Simulation summary

ScAuGe (space group P4/nmm, #129), (100) face, 7.1 Å thick layer
functional: PBE
mean distance to the nearest neighbour: 2.722 Å
distance between the film's outermost nuclei: 4.992 Å
shortest distance between two atoms: 2.656 Å

NbMoS4 (space group P-6m2, #187), neutral O_i, biaxial ε∥ = +3% on (0001), 24 atoms/cell
functional: GFN1-xTB (tight binding)
remark: doubtful: it relaxed to a cell whose proportions differ from the given one's by over 8%
density of states within about 0.4 eV of the Fermi level: 0.462 states/eV per atom

Sn3SiO8 (space group Cmmm, #65), N_O (next to 1 Si and 2 Sn), on 1 of 16 sublattice sites
functional: optB88-vdW
net spin moment of the cell: 1 μB
largest spin moment on one atom: 0.569 μB

germanium(IV) selenide, Zr_Ge in a sheet, on 1 of 12 sublattice sites
functional: PBE
work function: 5.72 eV

tantalum(V) oxide (space group Cmmm, #65), (010) face, 13.0 Å thick layer
functional: PBEsol
ionization energy: 5.64 eV

MoSi3C4 (space group P3m1, #156)
functional: PET-MAD-S 1.6 (machine-learned potential)
lowest optical phonon at the zone centre (negative if imaginary): 119.5 cm⁻¹

half-Heusler ScPdSb
functional: PBEsol
formation energy: -1.07 eV/atom

Ni4GeSi3 (space group Pm, #6)
functional: PET-OMat-S (machine-learned potential)
volume: 12.5 Å³/atom

CoPdNi (space group P3m1, #156), (11-20) face, 5.3 Å thick layer
functional: r2SCAN
density of states within about 0.2 eV of the Fermi level: 0.889 states/eV per atom
spin polarisation near the Fermi level: -69.23 %
largest spin moment on one atom: 2.127 μB

wurtzite AlP (space group P63mc), (11-20) surface, 3.9 Å film
functional: PBEsol
mean distance to the nearest neighbour: 2.302 Å
distance between the film's outermost nuclei: 2.288 Å
shortest distance between two atoms: 2.302 Å

Ti3MoAl8 (space group Amm2, #38), neutral V_Ti (site 3 of 3), 36-atom cell, μi = μi(pure element)
functional: optB88-vdW
remark: doubtful: it includes the strain energy of another functional's geometry
formation energy: 1.31 eV

defect stannite ZnIn2Se4 (space group I-42m), (101) surface, 5.1 Å film
functional: r2SCAN
mean distance to the nearest neighbour: 2.525 Å
distance between the film's outermost nuclei: 3.688 Å
shortest distance between two atoms: 2.509 Å

tetrataenite (NiFe), (101) face, 6.1 Å thick layer
functional: PBEsol
net magnetic moment: 1.69 μB/atom

BaCoNiAs2 (space group I-4m2, #119), (100) face, 7.9 Å thick layer
functional: PBEsol
surface energy: 0.82 J/m2

ScInN2, (110) film, about 9 Å thick ({100} on the underlying cubic axes), with Ga for the outermost Sc
functional: PBEsol
mean distance to the nearest neighbour: 2.187 Å
height between the outermost atoms: 6.967 Å
distance from a replaced site to the nearest atom of the rest of the film: 2.024 Å

WMoS3Se (space group P3m1, #156), neutral S_Se, 24-atom cell, μi = μi(pure element)
functional: rev-vdW-DF2
remark: doubtful: it includes the strain energy of another functional's geometry
formation energy: -0.65 eV